Calculated properties

DFT (r2SCAN) run on C15 MgZn₂ finished: interband ε2 (3 eV) = 9.5, interband ε2 (5 eV) = 1.8
DFT (r2SCAN) run on GaCr2Se4 (Fd-3m) finished: interband ε2 (3 eV) = 4.9, interband ε2 (5 eV) = 7.1
DFT (r2SCAN) run on La₂Ir₃CuSb₄ (No. 115) finished: interband ε2 (0.5 eV) = 46, interband ε2 (0.75 eV) = 33, interband ε2 (1 eV) = 24, interband ε2 (1.25 eV) = 19, interband ε2 (1.5 eV) = 13, interband ε2 (2 eV) = 11
DFT (r2SCAN) run on Ba₂AuGa₄Al₃ (No. 115) finished: interband ε2 (3 eV) = 16, interband ε2 (5 eV) = 5.3
DFT (r2SCAN) run on VFe₂Pd (No. 123) finished: interband ε2 (3 eV) = 17, interband ε2 (5 eV) = 6.8
DFT (r2SCAN) run on SrIrSb (No. 62) finished: interband ε2 (3 eV) = 8.1, interband ε2 (5 eV) = 6.8
DFT (r2SCAN) run on Ba₅Au₆ (No. 65) finished: interband ε2 (3 eV) = 6.4, interband ε2 (5 eV) = 4.9
DFT (r2SCAN) run on SrIn2GeSi (P3m1) finished: interband ε2 (3 eV) = 23, interband ε2 (5 eV) = 8.7
r²SCAN+rVV10 run on Tl2InSe3 (C2/c) finished: interband ε2 (0.5 eV) = 23, interband ε2 (0.75 eV) = 8.8, interband ε2 (1 eV) = 4.8, interband ε2 (1.25 eV) = 3.8, interband ε2 (1.5 eV) = 6.0, interband ε2 (2 eV) = 13
DFT (r2SCAN) run on MnNi₆As (No. 123) finished: interband ε2 (3 eV) = 15, interband ε2 (5 eV) = 7.3
DFT (r2SCAN) run on SrPt₂GeSi (No. 129) finished: interband ε2 (0.5 eV) = 54, interband ε2 (0.75 eV) = 47, interband ε2 (1 eV) = 31, interband ε2 (1.25 eV) = 29, interband ε2 (1.5 eV) = 20, interband ε2 (2 eV) = 12
DFT (r2SCAN) run on BaZn₅Ga₇ (No. 44) finished: interband ε2 (3 eV) = 11, interband ε2 (5 eV) = 2.4
r²SCAN+rVV10 run on AgZr₄Se₈ (No. 166) finished: interband ε2 (0.5 eV) = 0.44, interband ε2 (0.75 eV) = 0.23, interband ε2 (1 eV) = 0.10, interband ε2 (1.25 eV) = 0.28, interband ε2 (1.5 eV) = 2.8, interband ε2 (2 eV) = 12
DFT (r2SCAN) run on LaScNi2Ge2 (P-3m1) finished: interband ε2 (3 eV) = 13, interband ε2 (5 eV) = 10
DFT (r2SCAN) run on SrPd₂ZnAl (No. 119) finished: interband ε2 (3 eV) = 6.6, interband ε2 (5 eV) = 3.3
DFT (r2SCAN) run on AuInSn (F-43m) finished: interband ε2 (3 eV) = 17, interband ε2 (5 eV) = 3.7
DFT (r2SCAN) run on HfNbMo₂ (No. 225) finished: interband ε2 (3 eV) = 21, interband ε2 (5 eV) = 16
DFT (r2SCAN) run on LaMg₂Ag (No. 63) finished: interband ε2 (0.5 eV) = 63, interband ε2 (0.75 eV) = 43, interband ε2 (1 eV) = 32, interband ε2 (1.25 eV) = 32, interband ε2 (1.5 eV) = 37, interband ε2 (2 eV) = 19
DFT (r2SCAN) run on BaMg2ZnGa (I4mm) finished: interband ε2 (3 eV) = 8.0, interband ε2 (5 eV) = 3.7
DFT (r2SCAN) run on La₂RuZn₆ (No. 12) finished: interband ε2 (3 eV) = 13, interband ε2 (5 eV) = 7.6
DFT (r2SCAN) run on NiAl₆ (No. 63) finished: interband ε2 (0.5 eV) = 247, interband ε2 (0.75 eV) = 142, interband ε2 (1 eV) = 78, interband ε2 (1.25 eV) = 60, interband ε2 (1.5 eV) = 45, interband ε2 (2 eV) = 26
r²SCAN+rVV10 run on Eu2PI (R-3m) finished: interband ε2 (3 eV) = 4.4, interband ε2 (5 eV) = 5.8
r²SCAN+rVV10 run on Y₄Sb₂TeSe (No. 10) finished: interband ε2 (3 eV) = 8.3, interband ε2 (5 eV) = 9.2
DFT (r2SCAN) run on Ca₂MgPd₄Ge₃ (No. 115) finished: interband ε2 (3 eV) = 6.0, interband ε2 (5 eV) = 5.5